Simulation summary

Calculations on Li2Cl3 (R-3c) with DFT (LDA) yield a volume per atom of 17.3 A^3/atom. Calculations on GeBi2SeTe3 (Imm2) (at 3 GPa) with DFT-r2SCAN yield a volume per atom of 30.8 A^3/atom.